Simulation summary

Cu(111) (clean surface), surface Cu atom (bonded to 9 Cu, and to Ge of the adsorbate; level with the adsorbate-free surface's top heavy atom) beside reacted Ge(OMe)4 (split into C3H9GeO3 (on Cu) and CH3O (on Cu)), surface coverage 1.14 nm⁻² by r²SCAN on r²SCAN+rVV10 geometries (remark: other products may be lower) → Bader charge of Cu (ground state) -0.09 e, Bader charge of Cu (with the core hole, counting its charge) 0.43 e